DFT results

## ZnBeSe2 (space group I-42d)
DD-RSH-CAM results
theoretical energy gap: 4.07 eV

## MnBa2TeO6 (space group Fm-3m), -0.75% biaxial strain in the (001) plane
hybrid DFT (HSE06) results
remark: not the ground state; without LO-TO splitting
top zone-centre optical mode: 721 cm^-1

## Pb4SSe2Te (space group R3m), +3% biaxial strain in the (11-20) plane, other dimensions held
r2SCANh results
theoretical smallest valence-to-conduction band gap at the same k-point: 1.425 eV
strain energy Es: 12.26 meV/atom
direction-averaged in-plane stress σip (positive for tension): 2.028 GPa

## NaK3Rb2F6 (space group C2)
hybrid DFT (HSE06) results
remark: doubtful: the cell and its end members may not have kept one structure
energy of mixing ΔE_mix (reference states: RbNa2F3 and RbK2F3, both in space group Immm): 13.82 meV/atom

## TiMnIr8 (space group P4/m)
hybrid DFT (HSE06) results
theoretical energy gap: 0.00 eV

## Zr4N (space group Cmmm)
hybrid DFT (HSE06) results
electronic density of states near the Fermi level (within about 0.2 eV): 0.336 states/eV per atom

## Ba3Ti2O7 (space group Fmm2), at 7.5 GPa
DFT (r2SCAN) results
softest optical mode frequency at q = 0 (negative if unstable): 62.16 cm^-1
average electronic part of the relative permittivity: 5.197
isotropically averaged refractive index n(λ → ∞): 2.280

## ZnAgHf (space group P4/nmm)
hybrid DFT (HSE06) results
electronic density of states near the Fermi level (within about 0.2 eV): 0.411 states/eV per atom

## InPt2CdBa (space group F222)
DFT (LDA) results
electronic density of states near the Fermi level (within about 0.4 eV): 0.477 states/eV per atom

## Cd2SrAs2O8 (space group R-3)
DFT (r2SCAN) results
crystallographic density Dx: 5.912 g cm⁻³
avg. NN distance rNN: 1.854 Å
lattice parameter a: 5.373 Å
lattice parameter c: 19.89 Å
mean interatomic distance between cadmium and its 6 nearest neighbouring atoms: 2.374 Å

## zinc-blende BeS (space group F-43m)
TPSS results
theoretical smallest valence-to-conduction band gap at the same k-point: 5.876 eV

## Ca2AlTaO6 (space group Fm-3m), on the lattice of Sr2AlTaO6
SevenNet-0+D3(BJ) (machine-learned potential) results
softest optical mode frequency at q = 0 (negative if unstable): -178.9 cm^-1

## SiBr2Cl (space group C2/m), at 1 GPa
r2SCAN+D3(BJ) results
remark: without LO-TO splitting
top zone-centre optical mode: 597 cm^-1

## ordered MoIn0.5Ga0.5O4 (space group Imm2)
HSE12 results
maximum atom-resolved spin moment: 0.681 μB
energy of mixing ΔE_mix (reference states: MoGaO4 and MoInO4, both in space group I41md): 27.46 meV/atom

## CuPdHf (space group I4mm)
r2SCAN+SOC results
ΔEf: -0.55 eV per atom

## HgPb3Se2Te2 (space group R-3m)
PET-OMAD-S (machine-learned potential) results
remark: without LO-TO splitting
top zone-centre optical mode: 132 cm^-1